First-principles data

Formula, Space group, Functional, Result
Cu1 La1 O2, P6₃/mmc, r²SCAN, r²SCAN energy gap without spin-orbit interaction 2.75 eV
Cr1 Mn5 O8, C2/m, HSE, calculated direct band gap 2.54 eV
C₃₈H₃₀S₂, P1̄, r2SCAN+rVV10, n-type DOS effective mass 10 m_e; effective density of states in the conduction band at 300 K 8.1e+20 cm^-3; spacing of the two lowest CBs 2.02 eV; hole mass 1.7 m_e; DOS effective mass m*_DOS (holes) 3.4 m_e; valence band effective density of states N_v at 300 K 1.5e+20 cm^-3
Cr3 O5, C2/c, r2SCAN+U, ΔH_f -2.25 eV per atom